First-principles data

r2SCAN run on CaSnN2 (space group R-3m), temperature: 300, carriers: holes, doping: 19 finished: fraction of hole scattering due to polar phonons in the pure crystal at 300 K = 78 %, valence-band deformation potential = 3.0 eV, high-frequency dielectric constant used as input to AMSET = 6.6
AMSET without the carriers' screening of phonons (r²SCAN's bands fitted to HSE06's, with spin-orbit coupling) run on CdN2Sr2 (space group I4/mmm), temperature: 300, bands: hse06, carriers: holes, doping: 19 finished: fraction of hole scattering due to polar phonons in the pure crystal at 300 K = 94 %, 1/τ_POP (holes, pure crystal, 300 K) = 89.3 per ps, σ (p = 10¹⁹ cm⁻³, 300 K, AMSET) = 19 S/cm, S (AMSET, p = 10¹⁹ cm⁻³, T = 300 K) = 353 μV K⁻¹
AMSET (r²SCAN's bands fitted to HSE06's, with spin-orbit coupling) run on BeS2Zn (space group I-42d), temperature: 300, bands: hse06, carriers: holes, doping: 19 finished: fraction of hole scattering due to polar phonons in the pure crystal at 300 K = 86 %, 1/τ_POP (holes, pure crystal, 300 K) = 49.2 per ps, σ (p = 10¹⁹ cm⁻³, 300 K, AMSET) = 42 S/cm, S (AMSET, p = 10¹⁹ cm⁻³, T = 300 K) = 346 μV K⁻¹
AMSET (r²SCAN's bands fitted to HSE06's, with spin-orbit coupling) run on BeO (space group Pnnm), temperature: 300, bands: hse06, carriers: holes, doping: 19 finished: fraction of hole scattering due to polar phonons in the pure crystal at 300 K = 75 %, σ (p = 10¹⁹ cm⁻³, 300 K, AMSET) = 40 S/cm, S (AMSET, p = 10¹⁹ cm⁻³, T = 300 K) = 374 μV K⁻¹